DFT results

α-cristobalite SiO2(101) with 4.9 single silanols per nm², band of the Si-O stretch of OH bonded to Si (the lower in wavenumber of 2 such; one mode per cell) at the reacting site after the step O-SiMe3* + ZnEt2 → O-ZnEt* + SiMe3Et (earlier: SiMe3(NMe2) binds at O-H and loses NMe2 as HNMe2), 1.6 nm² cell
functional: GGA-PBEsol
remark: such values missed their lab check in r2SCAN+rVV10; the product may have lower forms
ν̃_harm: 879 cm-1